Crystal  Case  Functional  Remark  Result
Te-doped 4H-SiC (P6₃mc, 1.0×10²¹ cm⁻³, 2.08% of C sites substituted)  periodic array of neutral dopants, site beside 4 Si (hexagonal), at the undoped r2SCAN lattice, site symmetry m, no spin-orbit coupling  TASK on r2SCAN geometries  not checked against measurements; another form is close in energy, and other methods may prefer it  calculated mean energy of the impurity band in the gap (above the valence band edge) 2.04 eV; calculated bottom of the impurity band in the gap (above the valence band edge) 1.62 eV; calculated top of the impurity band in the gap (above the valence band edge) 2.17 eV; filling of the impurity band in the gap 100 %; share on Te of the impurity band in the gap 5 %; share on Te's neighbors of the impurity band in the gap 24 %
P63mc phase of ZnO incorporating 2.6×10²¹ Sb atoms per cm³ in place of 6.25% of its Zn atoms  periodic array of neutral dopants, at the undoped r2SCAN lattice, site symmetry 1, no spin-orbit coupling  TASK on r2SCAN geometries  not checked against measurements; another form is close in energy, and other methods may prefer it; its carriers are neither clearly free nor bound  calculated mean energy of the impurity band in the gap (above the valence band edge) 0.29 eV; calculated bottom of the impurity band in the gap (above the valence band edge) 0.04 eV; calculated top of the impurity band in the gap (above the valence band edge) 0.47 eV; filling of the impurity band in the gap 100 %; share on Sb of the impurity band in the gap 20 %; share on Sb's neighbors of the impurity band in the gap 56 %
InGaZnO4 (R3m) with Sb on 4% of the Ga sites (4.9×10²⁰ cm⁻³)  crystal with Ga and Zn in separate layers, periodic array of neutral dopants, at the undoped r2SCAN lattice, no spin-orbit coupling  r2SCAN  not checked against measurements  calculated mean energy of the impurity band in the gap (above the valence band edge) 1.58 eV; calculated bottom of the impurity band in the gap (above the valence band edge) 1.30 eV; calculated top of the impurity band in the gap (above the valence band edge) 1.65 eV; filling of the impurity band in the gap 100 %; share on Sb of the impurity band in the gap 28 %; share on Sb's neighbors of the impurity band in the gap 43 %
β-Ga2O3 (C2/m) with La on 8.33% of the Ga sites (3.2×10²¹ cm⁻³)  periodic array of neutral dopants, site beside 6 O, at the undoped r2SCAN lattice, no spin-orbit coupling  r2SCAN  not checked against measurements  calculated mean energy of the impurity band in the gap (above the valence band edge) 0.12 eV; calculated bottom of the impurity band in the gap (above the valence band edge) 0.07 eV; calculated top of the impurity band in the gap (above the valence band edge) 0.18 eV; filling of the impurity band in the gap 100 %; share on La of the impurity band in the gap 7 %; share on La's neighbors of the impurity band in the gap 52 %
F-43m InP containing 7.3×10²⁰ cm⁻³ of O_P defects (3.7% of P sites)  ordered doping with neutral centers, lattice parameters constrained to undoped r2SCAN+rVV10 values, excluding spin-orbit coupling  TASK on r2SCAN geometries  not checked against measurements; its carriers are neither clearly free nor bound  calculated mean energy of the impurity band in the gap (above the valence band edge) 1.39 eV; calculated bottom of the impurity band in the gap (above the valence band edge) 0.56 eV; calculated top of the impurity band in the gap (above the valence band edge) 1.74 eV; filling of the impurity band in the gap 50 %; share on O of the impurity band in the gap 8 %; share on O's neighbors of the impurity band in the gap 39 %
Sb-substituted β-Ga₂O₃ (C2/m, Sb on Ga sites, Sb/(Sb+Ga) = 4.17 at.%, 1.6×10²¹ cm⁻³)  periodically repeated neutral dopants, site with 6 O neighbors and point symmetry m, r2SCAN lattice constants of the pristine host, no SOC  LAK on r2SCAN geometries  not checked against measurements; another form is close in energy, and other methods may prefer it  calculated mean energy of the impurity band in the gap (above the valence band edge) 2.49 eV; calculated bottom of the impurity band in the gap (above the valence band edge) 2.14 eV; calculated top of the impurity band in the gap (above the valence band edge) 2.59 eV; filling of the impurity band in the gap 100 %; share on Sb of the impurity band in the gap 36 %; share on Sb's neighbors of the impurity band in the gap 51 %
P63mc phase of ZnO incorporating 1.2×10²¹ Sb atoms per cm³ in place of 2.78% of its Zn atoms  neutral dopant in a 3m configuration, repeated periodically, cell clamped at the dopant-free r2SCAN lattice, SO coupling ignored  HSE06 on r2SCAN geometries  not checked against measurements; another form is close in energy, and other methods may prefer it  calculated mean energy of the impurity band in the gap (above the valence band edge) 0.68 eV; calculated bottom of the impurity band in the gap (above the valence band edge) 0.52 eV; calculated top of the impurity band in the gap (above the valence band edge) 0.71 eV; filling of the impurity band in the gap 100 %; share on Sb of the impurity band in the gap 24 %; share on Sb's neighbors of the impurity band in the gap 52 %
InGaZnO4 (R3m) with Sb on 6.25% of the Ga sites (7.7×10²⁰ cm⁻³)  crystal with Ga and Zn in separate layers, periodic array of neutral dopants, at the undoped r2SCAN lattice, no spin-orbit coupling  r2SCAN  not checked against measurements  calculated mean energy of the impurity band in the gap (above the valence band edge) 1.57 eV; calculated bottom of the impurity band in the gap (above the valence band edge) 1.20 eV; calculated top of the impurity band in the gap (above the valence band edge) 1.65 eV; filling of the impurity band in the gap 100 %; share on Sb of the impurity band in the gap 28 %; share on Sb's neighbors of the impurity band in the gap 44 %
boron-doped R3m InGaZnO₄ with a dopant concentration of 3.1×10²¹ cm⁻³ (25% of the gallium sites)  crystal with Ga and Zn in separate layers, periodic array of neutral dopants, at the undoped r2SCAN lattice, site symmetry 3m, no spin-orbit coupling  HSE06 on r2SCAN geometries  not checked against measurements; the valence band edge is ill-defined  calculated mean energy of the impurity band in the gap (above the valence band edge) 0.26 eV; calculated bottom of the impurity band in the gap (above the valence band edge) 0.13 eV; calculated top of the impurity band in the gap (above the valence band edge) 0.38 eV; filling of the impurity band in the gap 100 %; share on B of the impurity band in the gap 0.0 %; share on B's neighbors of the impurity band in the gap 47 %
4H-SiC (P63mc) doped with 3.8×10²⁰ cm⁻³ Te (0.781% of the Si sublattice)  charge-neutral periodic doping, hexagonal site bonded to 4 carbon atoms, cell fixed to the undoped r2SCAN lattice, dopant site symmetry 3m, no spin-orbit interaction  LAK on r2SCAN geometries  not checked against measurements; another form is close in energy, and other methods may prefer it  calculated mean energy of the impurity band in the gap (above the valence band edge) 2.02 eV; calculated bottom of the impurity band in the gap (above the valence band edge) 1.80 eV; calculated top of the impurity band in the gap (above the valence band edge) 2.13 eV; filling of the impurity band in the gap 100 %; share on Te of the impurity band in the gap 34 %; share on Te's neighbors of the impurity band in the gap 32 %
antimony-doped P6₃mc ZnO with 1.39% substitution on the zinc sublattice (5.9×10²⁰ dopant atoms/cm³)  neutral dopant in a 3m configuration, repeated periodically, cell clamped at the dopant-free r2SCAN lattice, SO coupling ignored  r2SCAN  not checked against measurements; another form is close in energy, and other methods may prefer it  calculated mean energy of the impurity band in the gap (above the valence band edge) 0.57 eV; calculated bottom of the impurity band in the gap (above the valence band edge) 0.38 eV; calculated top of the impurity band in the gap (above the valence band edge) 0.60 eV; filling of the impurity band in the gap 100 %; share on Sb of the impurity band in the gap 24 %; share on Sb's neighbors of the impurity band in the gap 51 %
tin-doped P6₃mc ZnO with 1.39% substitution on the zinc sublattice (5.9×10²⁰ dopant atoms/cm³)  without spin-orbit coupling, periodic arrangement of neutral dopant atoms, undoped bulk r2SCAN cell dimensions  TASK on r2SCAN geometries  not checked against measurements  calculated mean energy of the impurity band in the gap (above the valence band edge) 2.11 eV; calculated bottom of the impurity band in the gap (above the valence band edge) 1.70 eV; calculated top of the impurity band in the gap (above the valence band edge) 2.25 eV; filling of the impurity band in the gap 100 %; share on Sn of the impurity band in the gap 21 %; share on Sn's neighbors of the impurity band in the gap 40 %
In2O3 (Ia-3) with Sb on 6.25% of the In sites (1.9×10²¹ cm⁻³)  periodic array of neutral dopants, site beside 6 O, at the undoped r2SCAN lattice, no spin-orbit coupling  TASK on r2SCAN geometries  not checked against measurements  calculated mean energy of the impurity band in the gap (above the valence band edge) 2.44 eV; calculated bottom of the impurity band in the gap (above the valence band edge) 1.79 eV; calculated top of the impurity band in the gap (above the valence band edge) 2.60 eV; filling of the impurity band in the gap 100 %; share on Sb of the impurity band in the gap 32 %; share on Sb's neighbors of the impurity band in the gap 50 %
4H-SiC (P63mc) doped with 7.6×10²⁰ cm⁻³ Te (1.56% of the Si sublattice)  charge-neutral periodic doping, hexagonal site bonded to 4 carbon atoms, cell fixed to the undoped r2SCAN lattice, dopant site symmetry 3m, no spin-orbit interaction  LAK on r2SCAN geometries  not checked against measurements; another form is close in energy, and other methods may prefer it  calculated mean energy of the impurity band in the gap (above the valence band edge) 2.03 eV; calculated bottom of the impurity band in the gap (above the valence band edge) 1.78 eV; calculated top of the impurity band in the gap (above the valence band edge) 2.11 eV; filling of the impurity band in the gap 100 %; share on Te of the impurity band in the gap 33 %; share on Te's neighbors of the impurity band in the gap 32 %
tin-doped R3m InGaZnO₄ with a dopant concentration of 3.1×10²¹ cm⁻³ (25% of the zinc sites)  Ga and Zn ordered into separate layers, periodic impurities in the neutral charge state, lattice vectors from r2SCAN before doping, SOC off  HSE06 on r2SCAN geometries  not checked against measurements; the valence band edge is ill-defined  calculated mean energy of the impurity band in the gap (above the valence band edge) 2.95 eV; calculated bottom of the impurity band in the gap (above the valence band edge) 1.79 eV; calculated top of the impurity band in the gap (above the valence band edge) 3.30 eV; filling of the impurity band in the gap 100 %; share on Sn of the impurity band in the gap 31 %; share on Sn's neighbors of the impurity band in the gap 44 %